When the transition state of the gas-phase ligand exchange ReF6 + SiH(CH3)3 → ReHF5 + SiF(CH3)3 (doublet path) is calculated with ωB97X-D3(BJ), the length of the breaking Re–F bond is 1.98 Å, the Re–F Mayer BO (bond being broken) is 0.67, the length of the breaking Si–H bond is 1.65 Å, the Si–H Mayer BO (bond being broken) is 0.38, the r_Re–H (forming bond) is 1.73 Å and the Re–H Mayer bond order (forming bond) is 0.54.